Simulation summary

r²SCAN+U run on MnTi4SnO12 (Cmmm) finished: magnetic moment = 0.00 μB per atom
r2SCAN run on Zr3Ir2C2 (R-3m) finished: magnetic moment = 0.00 μB per atom
r2SCAN run on SnBa2S4 (Pnma, orthorhombic) finished: formation energy = -1.65 eV per atom
r²SCAN+rVV10 run on Sn2GeO6(010) surface (Pbcn, orthorhombic) finished: surface energy = 1.62 J/m²
rev-vdW-DF2 run on SbTe (P-3m1, trigonal) finished: magnetic moment = 0.00 μB per atom
r²SCAN+rVV10 run on BeBa5B2N6 (P4/mmm, tetragonal), neutral V_{Ba} center (remark: unsure) finished: change of the net moment by a vacancy = 0.00 μB
HSE06 run on SrCaCuScO3S (P4/nmm) finished: theoretical band gap = 2.94 eV
r²SCANh run on Al16GaCu8Ag7S32 (Cm, monoclinic) finished: theoretical band gap = 2.18 eV